DFT results

Calculations on beta-SnF2 with r2SCAN yield a calculated least direct gap of 4.25 eV.